Calculated properties

Within r2SCAN+rVV10, the Mössbauer hyperfine parameters of 193Ir in CaIrF6 (space group C2/m) is found to have a quadrupole splitting (Ir) of -6.31 mm/s, a field gradient Vzz (Ir) of -40.3 ×10²¹ V/m² and a field gradient's asymmetry (Ir) of 0.30.
Within r²SCAN, the 197Au Mössbauer spectrum of CuAuZn6 (space group P-1) is found to have a quadrupole splitting (Au) of 1.66 mm/s, a field gradient Vzz (Au) of 15.7 ×10²¹ V/m² and a field gradient's asymmetry (Au) of 0.01.
Within r2SCAN+rVV10, the 197Au Mössbauer spectrum of AuGaTe2 (space group P1) is found to have a quadrupole splitting (Au) of 4.12 mm/s, a field gradient Vzz (Au) of 38.8 ×10²¹ V/m² and a field gradient's asymmetry (Au) of 0.11.
The Mössbauer hyperfine parameters of 197Au in Ca8MgAu2 (space group C2/m) was studied in r²SCAN, where its quadrupole splitting (Au) equals -0.53 mm/s, its field gradient Vzz (Au) equals -4.92 ×10²¹ V/m² and its field gradient's asymmetry (Au) equals 0.27.
The Mössbauer hyperfine parameters of 193Ir in Sr3Ir4Ge4 (space group I-43m) was studied in r²SCAN, where its quadrupole splitting (Ir) equals -0.67 mm/s, its field gradient Vzz (Ir) equals -4.35 ×10²¹ V/m² and its field gradient's asymmetry (Ir) equals 0.00.
Within r2SCAN+rVV10, the Mössbauer hyperfine parameters of 197Au in SrLaAuTe2S (space group Cmcm) is found to have a quadrupole splitting (Au) of -0.84 mm/s, a field gradient Vzz (Au) of -7.80 ×10²¹ V/m² and a field gradient's asymmetry (Au) of 0.34.
The Mössbauer hyperfine parameters of 197Au in RhPtAu2Bi6 (space group P21/c) was studied in r2SCAN+rVV10, where its quadrupole splitting (Au) equals 0.80 mm/s, its field gradient Vzz (Au) equals 6.79 ×10²¹ V/m² and its field gradient's asymmetry (Au) equals 0.84.
Within r²SCAN, the Mössbauer hyperfine parameters of 197Au in ScAuAl2 (space group Cmcm) is found to have a quadrupole splitting (Au) of 2.54 mm/s, a field gradient Vzz (Au) of 23.9 ×10²¹ V/m² and a field gradient's asymmetry (Au) of 0.18.
Within r²SCAN, the 197Au Mössbauer spectrum of BaCaAu2Zn2 (space group P-3m1) is found to have a quadrupole splitting (Au) of 2.24 mm/s, a field gradient Vzz (Au) of 21.1 ×10²¹ V/m² and a field gradient's asymmetry (Au) of 0.00.
Within r²SCAN, the Mössbauer hyperfine parameters of 197Au in Ca5AuSi2 (space group I4/mcm) is found to have a quadrupole splitting (Au) of -0.77 mm/s, a field gradient Vzz (Au) of -7.28 ×10²¹ V/m² and a field gradient's asymmetry (Au) of 0.00.
The Mössbauer hyperfine parameters of 197Au in AuSb2As (space group Cm) was studied in r²SCAN, where its quadrupole splitting (Au) equals 1.20 mm/s, its field gradient Vzz (Au) equals 9.98 ×10²¹ V/m² and its field gradient's asymmetry (Au) equals 0.93.
The Mössbauer hyperfine parameters of 197Au in Au2NbAl (space group P4/mmm) was studied in r²SCAN, where its quadrupole splitting (Au) equals -0.31 mm/s, its field gradient Vzz (Au) equals -2.92 ×10²¹ V/m² and its field gradient's asymmetry (Au) equals 0.00.
Within r²SCAN, the 193Ir Mössbauer spectrum of IrPt5Zn6 (space group P2/m) is found to have a quadrupole splitting (Ir) of 2.97 mm/s, a field gradient Vzz (Ir) of 19.1 ×10²¹ V/m² and a field gradient's asymmetry (Ir) of 0.23.
Within r²SCAN, the Mössbauer hyperfine parameters of 197Au in Sc4AuC2As (space group P-6m2) is found to have a quadrupole splitting (Au) of 2.06 mm/s, a field gradient Vzz (Au) of 19.4 ×10²¹ V/m² and a field gradient's asymmetry (Au) of 0.00.
Within r²SCAN, the Mössbauer hyperfine parameters of 197Au in YAuGa2 (space group Cmcm) is found to have a quadrupole splitting (Au) of -0.68 mm/s, a field gradient Vzz (Au) of -5.66 ×10²¹ V/m² and a field gradient's asymmetry (Au) of 0.90.
The 193Ir Mössbauer spectrum of IrPdAl2 (space group P4/mmm) was studied in r²SCAN, where its quadrupole splitting (Ir) equals 1.46 mm/s, its field gradient Vzz (Ir) equals 9.45 ×10²¹ V/m² and its field gradient's asymmetry (Ir) equals 0.00.
Within r²SCAN, the Mössbauer hyperfine parameters of 197Au in La2AuZn16 (space group R3m) is found to have a quadrupole splitting (Au) of -0.52 mm/s, a field gradient Vzz (Au) of -4.90 ×10²¹ V/m² and a field gradient's asymmetry (Au) of 0.00.
Within r²SCAN, the 193Ir Mössbauer spectrum of Sr2IrPd3Sn4 (space group P-4m2) is found to have a quadrupole splitting (Ir) of -0.58 mm/s, a field gradient Vzz (Ir) of -3.75 ×10²¹ V/m² and a field gradient's asymmetry (Ir) of 0.00.
Within r²SCAN, the Mössbauer hyperfine parameters of 193Ir in RhIrPt6 (space group C2/m) is found to have a quadrupole splitting (Ir) of -0.15 mm/s, a field gradient Vzz (Ir) of -0.93 ×10²¹ V/m² and a field gradient's asymmetry (Ir) of 0.28.
The 193Ir Mössbauer spectrum of Sc2Ir2Zn (space group C2/c) was studied in r²SCAN, where its quadrupole splitting (Ir) equals -6.23 mm/s, its field gradient Vzz (Ir) equals -39.0 ×10²¹ V/m² and its field gradient's asymmetry (Ir) equals 0.46.
Within r²SCAN, the Mössbauer hyperfine parameters of 197Au in Ca4MgAu (space group F-43m) is found to have a quadrupole splitting (Au) of 1.77 mm/s, a field gradient Vzz (Au) of 16.7 ×10²¹ V/m² and a field gradient's asymmetry (Au) of 0.00.
Within r2SCAN+rVV10, the Mössbauer hyperfine parameters of 193Ir in La8Ir3Te4S (space group R-3m) is found to have a quadrupole splitting (Ir) of -1.36 mm/s, a field gradient Vzz (Ir) of -8.77 ×10²¹ V/m² and a field gradient's asymmetry (Ir) of 0.14.
The Mössbauer hyperfine parameters of 193Ir in K2TlIrBr6 (space group R-3) was studied in r2SCAN+rVV10, where its quadrupole splitting (Ir) equals -0.22 mm/s, its field gradient Vzz (Ir) equals -1.42 ×10²¹ V/m² and its field gradient's asymmetry (Ir) equals 0.00.
Within r²SCAN, the Mössbauer hyperfine parameters of 197Au in La2Ni4AuAs3 (space group P-4m2) is found to have a quadrupole splitting (Au) of 1.34 mm/s, a field gradient Vzz (Au) of 12.6 ×10²¹ V/m² and a field gradient's asymmetry (Au) of 0.00.